Task: estimate the hybrid DFT (HSE06) result for AgCdBr3 (R3c).
Answer: calculated minimum vertical gap between the valence and conduction bands 2.20 eV, density ρ 5.42 g/cm^3 and ΔE vs. competing phases 49 meV atom⁻¹

Q: What does hybrid DFT (HSE06) give for HgIO3 (P-1)?
A: The calculated minimum vertical gap between the valence and conduction bands is 3.97 eV.

Q: What does hybrid DFT (HSE06) give for AuAlS2 (I-42d)?
A: The calculated minimum vertical gap between the valence and conduction bands is 1.91 eV.

Task: estimate the DFT (r2SCAN) result for RbSnIO6 (P312).
Answer: calculated minimum vertical gap between the valence and conduction bands 3.23 eV